Σ59 (553)[1-10] symmetric tilt grain boundary in fcc Cu | PBEsol + Landauer transport (remark: the same calculation in r2SCAN missed its lab check) | specific resistance: 0.210 fΩ m² | mean electron reflection probability: 19.2 % | specific Landauer conductance (per unit area): 0.9139 ×10¹⁵ S/m²
CaGeO<sub>3</sub> in its perovskite form, stress-free, space group Pnma, pseudocubic axes a ≤ b ≤ c | PBEsol (remark: not checked against measurements) | average M–X–M angle between connected octahedra: 155.5 degrees | largest cell-angle deviation Δθ<sub>max</sub> from 90°: 0.5 degrees
the gas-phase dissociative ionization e⁻ + Li(dmae) → Li⁺ + dmae + 2 e⁻, dmae: 2-dimethylaminoethoxo | B2GP-PLYP-D3(BJ)//ωB97X-D3(BJ) (remark: not checked against measurements) | thermochemical threshold E<sub>th</sub>(0 K): 9.79 eV
reaction Ru(C2H5)Cp(CO)2* → Ru(CH3CH)Cp(CO)2* + H* on Ru(0001) precovered with 10.1 O per nm², 1.59 nm² cell | harmonic transition-state theory on rev-vdW-DF2 (remark: this method missed its lab check on clean surfaces' barriers; the barrier may be too high, as the path starts above the reactants' lowest state; may be too fast, as any rise to the separated fragments isn't counted) | log10 of the rate constant of the forward reaction in s⁻¹ at 200 °C: 1.6 | log10 of the rate constant of the forward reaction in s⁻¹ at 300 °C: 3.4 | log10 of the rate constant of the forward reaction in s⁻¹ at 400 °C: 4.7 | log₁₀ of the reaction probability per gas-surface collision at 300 °C, without blocking by the layer: -7.2
O-O dimer formed by self-trapped holes (peroxide, defect charge +2) in a-InGaZnO<sub>4</sub>, on atoms within a few Å of an O site at the top of the valence band, originally bonded to Zn at 1.87 Å, Zn at 1.90 Å, In at 2.06 Å, Fermi level at the conduction band minimum, against the perfect film | r²SCAN (remark: a learned potential made the glass; not checked against measurements, and a related check on crystals missed; one site in one model; the holes would rather be in the valence band) | formation energy in charge state +2: 3.45 eV
Mo((CH3)3CN)2(N(CH3)2) adsorbed on Si-terminated Mo3Si(110) | r²SCAN+rVV10//rev-vdW-DF2 (remark: the same calculation in rev-vdW-DF2 missed its lab check) | formation energy referenced to solid Mo and gas-phase CH<sub>4</sub>, NH<sub>3</sub> and H<sub>2</sub>: 6.59 eV
Ti<sub>2</sub>AlN [P6<sub>3</sub>/mmc], substitutional Si impurity at the N site | r²SCAN (remark: not checked against measurements) | dissolution energy of Si with bulk Si and N<sub>2</sub> as reference states: 5.97 eV
CF<sub>2</sub>/monoclinic HfO<sub>2</sub>(-111) adsorption system, bare surface, coverage 0.76 per nm², intact | ωB97M-V//r²SCAN+rVV10 (remark: not checked against measurements; at best metastable, as a reacted form is lower in r2SCAN+rVV10) | energy of adsorption, negative when adsorption is favorable: -1.80 eV
amorphous In-Ga-O with In:Ga = 1:5, Ga atom (bonded to 4 O; 2.91 Å from the defect) at an O vacancy holding one H (charge +1; as H on metal; the missing O was bonded to 1 In and 3 Ga; nearest metals Ga at 2.0 Å, In at 2.3 Å, Ga at 2.4 Å, Ga at 2.9 Å and In at 3.6 Å) | LAK on r²SCAN geometries (remark: such values missed their lab check; a learned potential made the glass) | ⁷¹Ga quadrupolar coupling constant C_Q: 13.2 MHz
amorphous Ga<sub>2</sub>O<sub>3</sub> (a-Ga<sub>2</sub>O<sub>3</sub>), O atom (bonded to 3 Ga; 2.94 Å from the defect) at an O vacancy (charge 0; the missing O was bonded to 3 Ga; nearest metals Ga at 1.3 Å, Ga at 1.7 Å, Ga at 3.0 Å, Ga at 3.2 Å and Ga at 3.3 Å) | LAK on r²SCAN geometries (remark: such values missed their lab check; a learned potential made the glass; includes a lasting rearrangement of the glass) | ¹⁷O quadrupolar coupling constant C_Q: 4.93 MHz
diamond cubic silicon [Fd-3m], substitutional Cu dopant, in its lowest form at each charge | r²SCAN (remark: the spin is unsure) | (2−/−) level relative to the valence band maximum: 0.76 eV | pressure coefficient of ε(-1/-2) − E<sub>V</sub>: 3 meV/GPa | d[E<sub>C</sub> − ε(-1/-2)]/dP: -20 meV/GPa [lab value: Si (Fd-3m): defect level below the conduction band 0.16 eV (for Cu, double acceptor, substitutional)]
GaN(0001) having three Ga–OH and one Ga–H<sub>2</sub>O per four top-layer Ga atoms, with 2.9 Ga–OH per nm² then converted to Ga–F, reaction OH(surface) + HF(g) → F(surface) + H2O(g), 1.05 nm² cell | RPBE//r²SCAN+rVV10 (remark: not checked against measurements; the polar slab has an unscreened field; the starting surface has a lower form) | mean energy of reaction for building up this coverage from zero: -0.42 eV | average reaction energy from 1.0 per nm² to this coverage: -0.39 eV
amorphous In-Ga-Zn oxide (In:Ga:Zn = 5:1:3), O atom (bonded to 1 Ga and 2 Zn; 3.19 Å from the defect) at interstitial H (charge +1; as a hydroxyl; nearest metals Ga at 2.4 Å, Zn at 2.5 Å, Zn at 2.6 Å, Zn at 3.1 Å and Ga at 3.2 Å) | LAK on r²SCAN geometries (remark: such values missed their lab check; a learned potential made the glass; includes a lasting rearrangement of the glass) | ¹⁷O quadrupolar coupling constant C_Q: 4.56 MHz
molybdenum-doped monoclinic Hf<sub>0.5</sub>Zr<sub>0.5</sub>O<sub>2</sub>, S.G. P21/c, cation-site fractions 12.5% Mo and 6.25% compensating vacancies, stress-free, one quasi-random Zr14Hf12Mo4O64 cell | r²SCAN+rVV10 | effective coordination number of oxygen: 2.9 | average bond distance of O to its bonded neighbors: 2.071 angstrom
HONH + H⁻ channel of DEA to gaseous NH<sub>2</sub>OH, parent molecule: hydroxylamine | r²SCAN-D4//ωB97X-D3(BJ) (remark: not checked against measurements) | thermochemical threshold E<sub>th</sub>(0 K): 2.67 eV
Al<sub>2</sub>O<sub>3</sub>-covered, arsenic-terminated In<sub>0.5</sub>Ga<sub>0.5</sub>As(001), As atom (bonded to 1 H at 1.51 Å, 1 Al at 2.44 Å, 1 Ga at 2.53 Å and 1 In at 2.65 Å; bonded to the added H; 1.4 Å into the In0.5Ga0.5As from the interface) at a regular As-As bond with added H (charge +1; 1.4 Å into the In0.5Ga0.5As from the interface) in a stack | HSE06 ΔSCF (remark: atoms' shifts narrowly missed their lab check; one small model of the interface; the alloy is an ordered stand-in) | As 3d core-level shift relative to the same atom in the defect-free structure: 0.52 eV